Compound; Symmetry; System; Theory; Cell volume per atom [Å^3/atom]
molybdenum dinitride; P-6m2; 16 GPa; PET-MAD-S 1.6 (machine-learned potential); 9
CaMn2Sn2; I4/mmm; -; SCAN+rVV10; 23
Al4PN3; Pm-3m; -; DFT-LDA; 10
In3GaS4; Pm; -; PET-OMAD-S (machine-learned potential); 22
RbGaAsH; P3m1; -; WC; 23
Y2PtAl3; R-3m; -; MS2; 19
WAlS4; Cmmm; -; r2SCAN+SOC; 19
CoPt8; I4/mmm; 10 GPa; HSEsol; 14
Ti2VIr2CuGa2; P-4m2; -; HSE06 hybrid DFT; 14
MgHgSn2P4; I-4; ε_[001] = -0.8%, uniaxial; vdW-DF-cx; 25
NbNiCuAl; P-6m2; -; SevenNet-l3i5 (machine-learned potential); 14
GaAlO3; R3c; -; DFT-LDA; 9